Relaxed structures from a DFT study of these cases:
- an O vacancy with added H near the interface of amorphous Hf0.5Zr0.5O2 on amorphous SiO2
- an O vacancy near the interface of amorphous Hf0.5Zr0.5O2 on amorphous SiO2

They can include metastable forms and reference structures, such as a clean host or a free molecule. Learned potentials proposed many of the starting structures, and made any amorphous part.

A periodic cell (HHf20O150Si35Zr20, charge -1), relaxed in r2SCAN:
226
Lattice="11 0 0 0 11 0 0 0 24.4819" pbc="T T T"
O 7.105 3.66 0.133
Hf 8.017 7.348 0.135
Si 8.122 2.39 0.238
Zr 3.314 10.748 0.25
O 0.796 8.646 0.506
O 1.212 3.312 0.574
O 7.14 1.245 0.937
Hf 4.323 7.557 0.89
O 9.374 2.836 1.206
Zr 10.634 4.68 1.165
O 6.226 8.025 1.191
O 1.584 0.262 1.323
Hf 10.823 10.272 1.267
O 9.072 8.747 1.356
Zr 7.34 10.119 1.46
O 8.71 5.917 1.56
O 4.019 0.866 1.893
O 3.456 9.257 1.906
O 9.153 0.163 2.035
Zr 2.279 2.141 2.087
O 0.652 5.938 2.328
O 4.263 3.34 2.488
O 3.437 6.684 2.487
Hf 5.729 1.936 2.728
O 5.906 10.803 2.932
O 7.434 2.994 3.03
O 0.24 9.093 2.974
O 0.295 1.669 3.056
Hf 9.326 1.926 3.163
Hf 7.893 4.981 3.239
O 9.843 4.18 3.289
Hf 1.691 7.646 3.292
O 7.575 9.099 3.272
O 1.797 3.644 3.44
Zr 9.369 8.229 3.392
Zr 3.762 10.466 3.538
Zr 3.931 4.996 3.672
O 5.956 5.452 3.654
O 2.612 1.044 3.973
O 8.237 0.599 4.386
Zr 0.395 5.035 4.403
O 8.36 6.636 4.375
O 10.955 7.136 4.494
O 2.765 8.787 4.551
O 5.385 1.7 4.66
O 2.213 6.032 4.676
Zr 6.757 10.069 4.868
Hf 1.173 2.022 5.022
O 10.032 2.359 5.244
O 4.756 10.164 5.246
O 9.253 9.082 5.309
O 3.923 3.896 5.395
O 7.647 4.397 5.46
O 6.192 8.147 5.493
O 0.334 0.189 5.654
Zr 6.524 6.183 5.738
O 4.479 6.308 5.65
O 1.299 3.897 5.877
Zr 9.248 0.365 6.116
O 10.193 5.327 6.127
Hf 4.175 8.377 6.202
Zr 9.824 7.34 6.31
Hf 4.492 2.194 6.386
Zr 9.069 3.638 6.638
O 2.472 1.639 6.656
Hf 2.797 5.176 6.657
O 7.335 10.644 6.737
O 8.041 6.752 7.133
O 8.411 1.829 7.221
O 0.523 8.037 7.189
Zr 0.93 10.089 7.186
O 2.868 9.724 7.362
O 3.196 7.026 7.55
O 4.904 0.557 7.586
O 5.948 2.89 7.644
O 9.883 10.281 7.768
O 3.461 3.694 7.999
O 5.129 8.734 7.962
O 0.034 3.028 8.095
O 1.293 5.496 8.096
O 5.824 5.744 8.171
Zr 6.79 0.973 8.291
Zr 1.867 2.242 8.573
O 8.79 4.216 8.584
O 0.98 0.412 8.696
Hf 1.682 7.398 8.875
Hf 7.792 6.026 9.033
Hf 4.046 10.338 9.022
Hf 5.125 3.996 9.326
Zr 10.842 4.623 9.313
O 9.797 6.498 9.303
Hf 4.895 7.353 9.402
O 3.378 1.276 9.591
O 8.462 1.115 9.708
O 3.185 8.508 9.707
O 0.448 8.909 9.678
O 6.07 10.443 9.669
Zr 10.15 10.766 9.765
O 6.925 7.584 9.88
O 3.79 5.778 10.02
O 5.989 2.204 10.119
O 6.882 4.628 10.283
O 1.424 3.533 10.376
Hf 7.996 2.909 10.631
O 1.093 6.254 10.579
O 9.068 9.254 10.714
O 9.863 3.679 10.976
Zr 10.431 7.659 11.003
O 10.939 0.903 11.119
O 4.018 3.63 11.108
Zr 7.055 9.348 11.08
O 5.083 8.294 11.365
O 3.877 10.569 11.359
Hf 4.199 1.654 11.499
Hf 2.598 5.045 11.545
Hf 0.294 2.605 11.98
O 8.992 6.594 11.995
O 7.384 10.908 12.196
Si 4.177 9.288 12.298
O 2.402 1.897 12.471
O 7.88 2.444 12.501
O 0.391 7.915 12.679
O 5.468 1.551 12.984
O 7.275 8.178 13.044
Si 7.039 1.19 13.11
O 0.999 4.333 13.067
O 3.443 5.895 13.118
O 2.962 8.702 13.188
Si 8.408 7.031 13.416
O 5.264 9.734 13.454
O 0.304 1.856 13.83
Si 1.851 1.45 13.977
Si 0.089 7.625 14.234
Si 6.174 8.635 14.209
O 2.045 10.884 14.153
O 9.602 4.198 14.335
O 7.67 5.871 14.252
O 9.475 7.791 14.379
Si 0.205 4.575 14.526
Si 4.284 6.048 14.485
O 5.337 7.3 14.466
O 7.516 0.864 14.609
Si 2.354 9.376 14.553
O 5.01 4.618 14.739
O 0.458 6.154 14.74
O 2.742 2.252 15.036
O 0.998 8.667 15.062
Si 8.373 4.785 15.249
O 7.055 9.315 15.363
O 3.424 9.354 15.771
Si 7.661 10.791 15.792
O 7.184 3.836 15.858
O 0.611 3.872 15.905
O 3.471 6.369 15.87
Si 5.57 3.966 16.126
O 9.188 10.734 16.318
O 4.816 2.577 16.508
O 9.119 5.54 16.456
Si 3.256 2.109 16.568
O 0.258 1.394 16.832
O 6.7 0.282 16.976
O 3.01 0.588 17.028
Si 3.337 10.04 17.246
Si 0.667 2.947 17.256
O 5.137 4.978 17.337
Si 4.234 6.335 17.314
Si 9.965 0.626 17.458
O 2.294 2.972 17.541
O 5.309 7.529 17.559
Si 8.972 5.887 18.027
O 8.969 1.726 18.052
O 4.684 10.043 18.075
O 7.721 6.87 18.181
O 2.355 9.144 18.168
Si 6.157 10.578 18.299
O 10.766 3.373 18.496
O 3.132 6.564 18.476
O 10.276 6.696 18.535
Si 6.479 7.699 18.681
O 6.975 9.244 18.725
O 10.392 10.625 18.675
O 8.674 4.606 18.886
Si 9.107 3.029 19.124
Si 2.617 7.928 19.219
O 6.175 0.641 19.489
H 7.662 2.77 19.487
O 1.241 7.625 19.937
Si 10.682 7.284 19.972
O 5.966 7.196 20.15
Si 9.931 10.26 20.178
O 9.879 8.651 20.329
O 3.667 8.358 20.4
O 8.497 10.874 20.57
Si 7.032 0.482 20.831
O 9.594 2.757 20.752
O 10.428 6.21 21.174
Si 4.761 7.465 21.207
O 0 10.89 21.232
O 7.08 1.874 21.6
O 4.002 6.123 21.714
Si 8.4 2.792 21.826
O 6.199 10.472 21.767
O 7.813 4.278 22.143
O 5.373 8.21 22.54
Si 0.444 0.312 22.708
O 1.007 1.844 22.744
Si 10.639 6.596 22.731
O 1.034 7.492 22.688
O 2.598 4.074 22.87
O 5.215 4.14 22.878
Si 3.897 5.08 22.962
Si 6.09 9.577 23.067
O 1.745 10.265 23.064
O 8.86 2.184 23.296
Si 6.717 4.557 23.298
O 9.408 7.464 23.258
Si 1.962 2.801 23.645
Si 1.606 8.652 23.616
O 6.799 6.088 23.732
O 10.763 5.369 23.808
O 7.484 9.327 23.873
O 10.435 10.95 23.894
O 3.183 8.592 23.985
O 3.083 1.819 24.299
O 3.898 5.91 24.346
O 5.242 10.317 24.256

A periodic cell (HHf20O150Si35Zr20, charge -1), relaxed in r2SCAN:
226
Lattice="11 0 0 0 11 0 0 0 24.4819" pbc="T T T"
O 5.263 10.317 -0.001
O 7.064 3.742 0.079
Hf 8.018 7.391 0.129
Si 8.007 2.417 0.206
Zr 3.28 10.784 0.27
O 0.695 8.717 0.449
O 1.202 3.327 0.555
Hf 4.306 7.61 0.922
O 7.034 1.31 0.958
O 9.315 2.842 1.107
Zr 10.616 4.695 1.172
O 6.221 8.006 1.222
O 1.573 0.283 1.312
Hf 10.775 10.332 1.271
O 9.046 8.777 1.377
O 8.687 5.925 1.532
Zr 7.27 10.136 1.489
O 3.975 0.904 1.914
O 9.072 0.2 2.001
O 3.382 9.271 1.961
Zr 2.232 2.161 2.093
O 0.633 5.963 2.327
O 4.221 3.378 2.51
O 3.422 6.715 2.503
Hf 5.684 1.969 2.742
O 0.234 1.642 3.015
O 7.395 3.041 3.012
O 0.229 9.134 2.959
O 5.853 10.827 2.961
Hf 9.277 1.952 3.129
Hf 7.875 5.021 3.228
O 9.816 4.189 3.252
Hf 1.681 7.688 3.305
O 7.546 9.133 3.294
O 1.696 3.63 3.441
Zr 9.355 8.273 3.404
Zr 3.723 10.497 3.566
Zr 3.942 5.046 3.693
O 5.946 5.498 3.659
O 2.562 1.069 3.976
O 8.212 0.633 4.378
Zr 0.371 5.063 4.395
O 8.355 6.666 4.366
O 10.945 7.175 4.492
O 2.728 8.812 4.593
O 5.36 1.723 4.679
O 2.196 6.047 4.673
Zr 6.721 10.105 4.884
Hf 1.137 2.054 5.026
O 10.009 2.394 5.222
O 9.248 9.117 5.316
O 4.72 10.188 5.27
O 3.891 3.909 5.391
O 7.632 4.43 5.459
O 6.171 8.174 5.5
O 0.312 0.217 5.656
O 4.469 6.321 5.654
Zr 6.521 6.213 5.758
O 1.273 3.928 5.875
Zr 9.232 0.391 6.107
O 10.173 5.358 6.111
Hf 4.156 8.395 6.22
Zr 9.823 7.371 6.316
Hf 4.469 2.22 6.408
Zr 9.055 3.664 6.636
O 2.442 1.663 6.659
Hf 2.776 5.193 6.659
O 7.322 10.673 6.74
O 8.04 6.788 7.138
O 8.405 1.854 7.222
O 0.516 8.071 7.19
Zr 0.919 10.124 7.191
O 2.853 9.739 7.39
O 4.895 0.58 7.598
O 3.191 7.039 7.556
O 5.937 2.914 7.655
O 9.87 10.312 7.769
O 3.451 3.712 8.002
O 5.123 8.756 7.968
O 0.03 3.053 8.091
O 1.276 5.525 8.086
O 5.834 5.768 8.167
Zr 6.783 1 8.301
Zr 1.856 2.26 8.589
O 8.794 4.25 8.575
O 0.96 0.438 8.708
Hf 1.677 7.427 8.876
Hf 7.797 6.051 9.043
Hf 4.051 10.35 9.039
Hf 5.119 4.024 9.339
Zr 10.841 4.645 9.312
O 9.806 6.528 9.293
Hf 4.905 7.371 9.41
O 3.369 1.282 9.591
O 8.448 1.144 9.719
O 3.189 8.514 9.721
O 0.445 8.936 9.687
O 6.08 10.466 9.678
Zr 10.136 10.788 9.769
O 6.936 7.616 9.875
O 3.821 5.785 10.027
O 5.978 2.225 10.132
O 6.883 4.645 10.285
O 1.409 3.55 10.377
O 1.1 6.269 10.565
Hf 7.982 2.921 10.667
O 9.072 9.279 10.735
O 9.847 3.708 10.986
Zr 10.428 7.67 10.999
O 10.906 0.936 11.124
O 4.004 3.639 11.116
Zr 7.058 9.369 11.104
O 5.101 8.306 11.36
O 3.9 10.574 11.358
Hf 4.203 1.664 11.494
Hf 2.613 5.074 11.567
O 8.962 6.609 11.95
Hf 0.282 2.631 11.981
O 7.382 10.919 12.238
Si 4.184 9.284 12.297
O 2.374 1.864 12.421
O 7.869 2.45 12.535
O 0.397 7.811 12.683
O 5.451 1.558 12.993
O 1.044 4.329 13.09
O 3.429 5.89 13.145
O 7.286 8.19 13.057
O 2.936 8.686 13.126
Si 7.021 1.2 13.151
Si 8.396 7.015 13.389
O 5.251 9.723 13.472
O 0.303 1.847 13.826
Si 1.843 1.405 13.921
O 2.033 10.846 14.12
O 7.699 5.818 14.201
Si 0.085 7.573 14.243
Si 6.17 8.623 14.233
O 9.687 4.194 14.361
O 5.346 7.271 14.394
O 9.475 7.729 14.375
Si 4.328 5.988 14.505
Si 2.332 9.329 14.505
O 5.107 4.55 14.555
Si 0.28 4.563 14.555
O 7.456 0.889 14.667
O 0.494 6.136 14.818
O 2.746 2.2 14.97
O 0.957 8.67 15.028
Si 8.394 4.737 15.202
O 7.075 9.345 15.353
O 7.267 3.671 15.669
O 3.394 9.244 15.714
Si 7.629 10.815 15.846
O 0.683 3.838 15.939
Si 5.654 3.844 15.918
O 3.613 6.186 15.931
O 4.962 2.406 16.245
Si 3.417 1.994 16.429
O 9.17 10.876 16.375
O 8.975 5.48 16.512
O 3.155 0.498 16.928
O 0.306 1.384 16.954
O 6.718 0.225 17.1
Si 0.915 2.893 17.228
O 5.266 4.763 17.172
O 5.531 7.478 17.202
Si 3.346 9.93 17.185
Si 4.481 6.222 17.417
O 2.521 2.879 17.459
Si 10.004 0.607 17.562
O 4.693 9.786 17.997
Si 8.864 5.688 18.108
O 2.259 9.21 18.139
O 3.159 6.692 18.321
Si 6.178 10.276 18.286
O 9.156 1.746 18.372
O 7.066 8.97 18.52
O 0.193 3.392 18.6
O 7.612 6.493 18.586
O 10.181 6.483 18.597
Si 6.331 7.441 18.666
O 10.37 10.521 18.707
O 8.729 4.258 18.84
H 5.262 6.09 18.869
Si 2.569 7.943 19.134
Si 9.708 3.048 19.175
O 6.048 0.213 19.586
O 1.199 7.512 19.813
Si 10.658 7.177 19.964
Si 9.905 10.161 20.219
O 5.956 7.603 20.287
O 3.504 8.437 20.395
O 9.897 8.559 20.358
O 8.448 10.722 20.619
Si 7.031 0.461 20.806
O 9.681 2.835 20.8
O 7.21 2.052 20.944
O 10.448 6.141 21.211
Si 4.672 7.68 21.23
O 10.942 10.895 21.247
Si 8.361 2.835 21.747
O 3.988 6.3 21.78
O 7.813 4.312 22.098
O 6.29 10.948 22.146
O 5.244 8.525 22.532
Si 0.438 0.363 22.7
O 1.014 1.9 22.695
Si 10.652 6.615 22.745
O 1.038 7.525 22.667
O 5.21 4.236 22.793
O 2.61 4.144 22.881
Si 3.897 5.181 22.956
O 1.73 10.311 23.044
O 8.554 2.07 23.187
Si 6.705 4.645 23.241
Si 6.078 9.75 23.17
O 9.422 7.491 23.259
Si 1.973 2.846 23.624
O 6.803 6.183 23.634
Si 1.568 8.702 23.603
O 10.775 5.396 23.825
O 10.436 0.076 23.909
O 7.474 9.36 23.907
O 3.13 8.643 24.035
O 3.08 1.837 24.262
O 3.931 5.955 24.376

A periodic cell (HHf20O150Si35Zr20, charge -1), relaxed in r2SCAN:
226
Lattice="11 0 0 0 11 0 0 0 24.4819" pbc="T T T"
O 7.03 3.706 0.087
Hf 8.015 7.353 0.144
Si 7.988 2.388 0.202
Zr 3.272 10.743 0.256
O 0.729 8.685 0.466
O 1.188 3.273 0.565
O 7.02 1.266 0.939
Hf 4.311 7.586 0.931
O 9.3 2.808 1.1
Zr 10.604 4.664 1.156
O 6.229 7.982 1.247
O 1.57 0.25 1.301
Hf 10.778 10.299 1.289
O 9.043 8.739 1.381
O 8.691 5.87 1.518
Zr 7.27 10.097 1.486
O 3.975 0.863 1.898
O 3.375 9.239 1.938
O 9.064 0.166 1.998
Zr 2.227 2.116 2.099
O 0.64 5.916 2.311
O 4.218 3.344 2.512
O 3.436 6.694 2.511
Hf 5.683 1.938 2.734
O 0.234 1.576 3.014
O 7.395 3.003 3.006
O 0.234 9.104 2.966
O 5.855 10.796 2.95
Hf 9.285 1.917 3.13
O 9.825 4.147 3.243
Hf 7.885 4.981 3.236
Hf 1.686 7.65 3.301
O 7.559 9.125 3.308
Zr 9.359 8.255 3.423
O 1.684 3.57 3.452
Zr 3.727 10.457 3.559
Zr 3.966 5.021 3.693
O 5.96 5.472 3.656
O 2.57 1.027 3.974
O 8.23 0.61 4.386
Zr 0.385 5.018 4.39
O 8.365 6.642 4.354
O 10.959 7.136 4.483
O 2.749 8.774 4.576
O 5.376 1.691 4.675
O 2.209 6.009 4.662
Zr 6.724 10.101 4.893
Hf 1.157 2.02 5.044
O 10.034 2.37 5.227
O 9.28 9.091 5.331
O 4.722 10.169 5.267
O 3.908 3.886 5.385
O 7.655 4.41 5.455
O 6.188 8.16 5.502
O 0.338 0.187 5.689
O 4.491 6.298 5.653
Zr 6.545 6.201 5.765
O 1.293 3.903 5.882
Zr 9.256 0.364 6.118
O 10.196 5.328 6.106
Hf 4.172 8.375 6.223
Zr 9.863 7.342 6.322
Hf 4.493 2.203 6.408
Zr 9.077 3.645 6.646
O 2.47 1.653 6.666
Hf 2.792 5.176 6.657
O 7.342 10.657 6.742
O 8.073 6.774 7.136
O 8.432 1.833 7.229
O 0.541 8.046 7.198
Zr 0.929 10.101 7.24
O 2.872 9.727 7.397
O 3.202 7.027 7.542
O 4.929 0.567 7.595
O 5.967 2.906 7.644
O 9.882 10.315 7.799
O 3.483 3.706 7.997
O 5.148 8.74 7.966
O 0.054 3.042 8.106
O 1.303 5.51 8.095
O 5.872 5.77 8.164
Zr 6.811 0.996 8.312
Zr 1.885 2.263 8.602
O 8.822 4.245 8.577
O 0.986 0.443 8.734
Hf 1.718 7.41 8.893
Hf 7.833 6.049 9.048
Hf 4.081 10.342 9.037
Hf 5.16 4.023 9.323
Zr 10.872 4.637 9.328
O 9.839 6.521 9.303
Hf 4.951 7.373 9.427
O 3.402 1.272 9.583
O 8.485 1.15 9.732
O 3.232 8.506 9.728
O 0.485 8.937 9.668
O 6.112 10.455 9.679
Zr 10.167 10.821 9.796
O 6.979 7.619 9.882
O 3.856 5.791 10.02
O 6.02 2.222 10.12
O 6.915 4.647 10.288
O 1.442 3.552 10.387
O 1.144 6.273 10.585
Hf 8.014 2.923 10.686
O 9.117 9.304 10.753
O 9.875 3.72 11.001
Zr 10.463 7.682 11
O 4.047 3.632 11.078
Zr 7.102 9.378 11.12
O 10.939 0.966 11.156
O 5.146 8.311 11.378
O 3.927 10.574 11.358
Hf 4.233 1.662 11.489
Hf 2.682 5.063 11.585
Hf 0.317 2.662 12.019
O 8.986 6.668 11.969
O 7.372 10.937 12.245
Si 4.219 9.291 12.303
O 2.432 1.925 12.435
O 7.905 2.441 12.546
O 0.422 7.863 12.681
O 5.464 1.586 12.994
O 1.123 4.379 13.087
O 3.643 5.794 13.134
O 7.3 8.221 13.101
O 2.97 8.672 13.121
Si 7.026 1.22 13.177
Si 8.426 7.049 13.421
O 5.265 9.742 13.492
Si 1.93 1.459 13.947
O 0.383 1.883 13.86
O 2.118 10.886 14.068
O 9.743 4.204 14.249
O 7.758 5.844 14.219
Si 0.102 7.631 14.241
Si 6.188 8.66 14.268
O 9.497 7.807 14.387
Si 0.305 4.609 14.532
O 5.375 7.327 14.537
Si 2.36 9.364 14.476
Si 4.388 6.012 14.572
O 7.433 0.845 14.683
O 0.495 6.185 14.8
O 2.832 2.247 15.001
O 5.209 4.716 15.014
O 0.978 8.735 15.015
Si 8.399 4.628 15.121
O 7.286 3.553 15.448
O 7.051 9.349 15.447
O 3.411 9.296 15.693
O 3.358 6.392 15.784
O 0.701 3.889 15.921
Si 7.646 10.825 15.887
Si 5.765 3.909 16.411
O 9.196 10.896 16.373
Si 3.434 2.065 16.504
O 4.985 2.427 16.459
O 9.048 5.302 16.477
O 3.076 0.549 16.942
O 0.264 1.444 16.961
Si 3.321 9.994 17.149
O 6.828 0.231 17.211
Si 0.877 2.949 17.224
Si 3.948 6.184 17.301
O 4.563 4.736 17.431
O 2.46 2.9 17.505
Si 9.97 0.674 17.572
H 6.675 4.013 17.567
O 5.128 7.295 17.582
O 4.702 9.852 17.896
Si 8.832 5.686 18.02
O 2.267 9.222 18.099
O 7.493 6.508 18.221
Si 6.127 10.342 18.34
O 9.11 1.828 18.355
O 2.801 6.591 18.381
O 0.13 3.48 18.575
O 10.061 6.6 18.566
Si 6.309 7.456 18.662
O 6.918 8.97 18.68
O 10.318 10.586 18.731
O 8.71 4.382 18.963
Si 2.441 7.978 19.132
Si 9.663 3.119 19.18
O 5.939 0.247 19.649
O 1.039 7.774 19.854
Si 10.53 7.267 19.952
O 5.807 7.068 20.166
Si 9.821 10.205 20.225
O 3.531 8.357 20.299
O 9.687 8.601 20.349
O 8.378 10.821 20.589
Si 6.96 0.534 20.838
O 9.646 2.839 20.799
O 7.139 2.122 20.968
O 10.403 6.184 21.17
Si 4.635 7.546 21.17
O 10.884 10.856 21.272
Si 8.337 2.859 21.756
O 3.871 6.283 21.841
O 7.811 4.338 22.138
O 6.285 10.985 22.195
O 5.339 8.507 22.311
Si 0.412 0.315 22.715
O 0.988 1.851 22.704
Si 10.635 6.577 22.728
O 1.025 7.477 22.673
O 5.188 4.232 22.786
O 2.581 4.099 22.903
Si 3.855 5.141 22.998
O 1.712 10.262 23.037
Si 6.081 9.701 23.119
O 8.536 2.061 23.177
Si 6.676 4.635 23.265
O 9.41 7.445 23.269
Si 1.95 2.792 23.633
Si 1.575 8.65 23.603
O 6.752 6.171 23.671
O 10.761 5.337 23.785
O 10.417 0.027 23.926
O 7.462 9.303 23.881
O 3.153 8.583 23.985
O 3.074 1.788 24.244
O 3.915 5.904 24.42
O 5.229 10.2 24.433

A periodic cell (HHf20O150Si35Zr20, charge -1), relaxed in r2SCAN:
226
Lattice="11 0 0 0 11 0 0 0 24.4819" pbc="T T T"
O 6.991 3.665 0.116
Hf 7.956 7.325 0.135
Si 7.992 2.391 0.196
Zr 3.268 10.679 0.293
O 0.871 8.569 0.539
O 1.169 3.272 0.558
Hf 4.324 7.502 0.899
O 7.073 1.234 0.952
O 9.308 2.812 1.091
Zr 10.627 4.668 1.137
O 6.237 8.026 1.229
Hf 10.789 10.178 1.241
O 1.52 0.207 1.36
O 9.077 8.686 1.373
O 8.68 5.863 1.502
Zr 7.311 10.088 1.491
O 3.975 0.821 1.919
O 3.366 9.207 1.94
O 9.15 0.143 1.997
Zr 2.238 2.104 2.065
O 0.625 5.928 2.327
O 4.24 3.296 2.471
O 3.424 6.664 2.516
Hf 5.698 1.903 2.709
O 5.864 10.768 2.943
O 0.274 1.699 3.048
O 7.412 2.967 3.004
O 0.22 9.073 2.983
Hf 9.3 1.907 3.099
O 9.822 4.153 3.233
Hf 7.863 4.952 3.173
Hf 1.691 7.638 3.269
O 7.585 9.106 3.302
O 1.804 3.646 3.423
Zr 9.362 8.201 3.403
Zr 3.892 4.95 3.636
O 5.931 5.421 3.621
Zr 3.714 10.44 3.55
O 2.581 1.029 3.978
O 8.327 6.599 4.323
O 8.23 0.588 4.36
Zr 0.373 5.018 4.377
O 10.94 7.112 4.5
O 2.725 8.764 4.586
O 5.391 1.674 4.66
O 2.191 6.009 4.672
Zr 6.72 10.079 4.867
Hf 1.15 2.021 5.006
O 10.007 2.359 5.222
O 9.268 9.053 5.328
O 4.718 10.154 5.258
O 3.919 3.883 5.387
O 7.613 4.372 5.436
O 6.176 8.147 5.474
O 0.321 0.189 5.638
O 4.472 6.298 5.636
Zr 6.516 6.175 5.669
O 1.287 3.886 5.865
Zr 9.241 0.359 6.088
O 10.175 5.301 6.11
Hf 4.164 8.357 6.193
Zr 9.838 7.322 6.316
Hf 4.489 2.182 6.368
O 2.468 1.623 6.644
Zr 9.034 3.629 6.602
Hf 2.788 5.172 6.628
O 7.332 10.636 6.726
O 8.032 6.723 7.097
O 8.412 1.813 7.214
O 0.525 8.034 7.196
Zr 0.925 10.086 7.163
O 2.858 9.701 7.381
O 3.202 7.012 7.545
O 4.909 0.546 7.58
O 5.947 2.882 7.631
O 9.886 10.283 7.758
O 3.454 3.689 7.988
O 5.132 8.728 7.956
O 0.039 3.011 8.095
O 1.285 5.502 8.082
O 5.815 5.739 8.172
Zr 6.795 0.963 8.277
Zr 1.872 2.233 8.547
O 8.789 4.2 8.574
O 0.984 0.399 8.686
Hf 1.697 7.401 8.868
Hf 7.787 6.014 8.997
Hf 4.049 10.324 9.008
Hf 5.124 3.994 9.297
Zr 10.845 4.618 9.284
O 9.787 6.493 9.298
Hf 4.917 7.348 9.392
O 3.38 1.262 9.57
O 8.466 1.106 9.701
O 3.206 8.492 9.722
O 0.455 8.905 9.683
O 6.088 10.433 9.667
Zr 10.162 10.762 9.746
O 6.951 7.579 9.871
O 3.797 5.775 9.998
O 5.993 2.196 10.104
O 6.883 4.622 10.266
O 1.43 3.536 10.36
Hf 8.008 2.914 10.596
O 1.097 6.257 10.571
O 9.08 9.255 10.708
O 9.87 3.689 10.97
Zr 10.433 7.651 10.988
O 10.938 0.907 11.113
O 4.021 3.622 11.085
Zr 7.074 9.352 11.07
O 3.899 10.558 11.338
O 5.125 8.284 11.369
Hf 4.223 1.648 11.454
Hf 2.619 5.047 11.512
Hf 0.304 2.609 11.945
O 9.003 6.617 12.033
O 7.391 10.898 12.228
Si 4.196 9.277 12.274
O 2.411 1.859 12.423
O 7.883 2.452 12.471
O 0.381 7.93 12.678
O 5.466 1.56 12.966
O 1.069 4.324 13.043
Si 7.037 1.211 13.091
O 3.502 5.904 13.071
O 7.309 8.216 13.1
O 2.968 8.675 13.137
Si 8.43 7.057 13.453
O 5.249 9.746 13.455
O 0.332 1.873 13.819
Si 1.863 1.406 13.913
O 1.997 10.837 14.107
Si 0.099 7.617 14.228
Si 6.185 8.689 14.231
O 9.675 4.145 14.284
O 7.741 5.869 14.3
Si 4.349 6.047 14.429
O 9.496 7.804 14.433
Si 0.268 4.557 14.479
O 5.379 7.322 14.47
Si 2.357 9.339 14.499
O 7.489 0.959 14.621
O 5.104 4.62 14.652
O 0.463 6.136 14.712
O 2.781 2.155 14.992
O 1.029 8.627 15.067
Si 8.445 4.714 15.203
O 7.028 9.443 15.388
O 3.446 9.324 15.696
O 7.251 3.762 15.784
O 3.515 6.293 15.816
Si 7.628 10.924 15.827
O 0.712 3.881 15.876
Si 5.637 3.917 16.019
O 4.924 2.496 16.355
O 9.15 10.961 16.396
Si 3.383 2.018 16.482
O 9.226 5.331 16.471
O 0.269 1.475 16.947
O 3.118 0.528 17.031
O 6.721 0.428 17.065
Si 0.872 2.982 17.206
Si 4.303 6.25 17.246
Si 3.393 9.954 17.189
O 5.179 4.872 17.264
O 5.405 7.425 17.413
O 2.476 2.94 17.464
Si 9.987 0.696 17.581
O 4.789 9.866 17.925
Si 8.993 5.715 18.014
O 7.732 6.659 18.1
O 2.41 9.074 18.12
Si 6.217 10.464 18.243
O 9.147 1.829 18.416
O 3.229 6.5 18.422
O 7.189 9.174 18.357
O 0.127 3.523 18.549
Si 6.587 7.671 18.498
O 10.285 6.493 18.563
O 10.403 10.59 18.684
O 8.675 4.383 18.867
Si 9.669 3.163 19.201
Si 2.684 7.85 19.174
O 6.082 0.243 19.624
O 1.292 7.494 19.841
Si 10.738 7.17 19.952
O 6.129 7.422 20.013
O 9.929 8.548 20.24
Si 9.951 10.156 20.183
O 3.711 8.316 20.338
O 8.491 10.717 20.576
Si 7.112 0.514 20.818
O 9.675 3.002 20.826
O 7.292 2.101 20.865
Si 4.951 7.585 21.121
O 10.453 6.128 21.167
O 0.008 10.81 21.224
O 4.567 6.176 21.707
Si 8.339 2.927 21.769
O 6.427 0.063 22.196
O 7.665 4.332 22.157
O 5.52 8.59 22.283
H 2.489 6.082 22.581
O 0.814 7.708 22.588
Si 0.432 0.227 22.719
Si 10.571 6.628 22.712
O 0.928 1.768 22.763
O 2.61 3.882 22.811
O 5.03 4.155 22.918
Si 3.687 5.249 22.878
Si 6.163 9.793 23.13
O 1.76 10.239 23.099
O 8.559 2.097 23.168
O 9.252 7.399 23.158
Si 6.506 4.589 23.307
Si 1.936 2.725 23.629
Si 1.621 8.61 23.609
O 10.783 5.448 23.821
O 6.691 6.112 23.769
O 3.209 8.515 23.938
O 7.511 9.374 23.937
O 10.389 10.831 23.857
O 3 1.713 24.347
O 3.965 5.876 24.426
O 5.229 10.288 24.376
